[PBEsol] hydroxyl-terminated α-Al2O3(0001) (15.3 μ-OH/nm²), band of the bend of CH bonded to two C and Ru (mixed with the bend of OH bonded to two Al; the 5th highest in wavenumber of 5 such; 6 modes per cell) at the reacting site after the step O-H* + RuCp2 → O-Ru(C5H5)* + CpH, cell covering 1.4 square nanometres (remark: not checked against measurements; the product may have lower forms): integrated IR absorption intensity per cell, polarised along the surface normal = 88 km/mol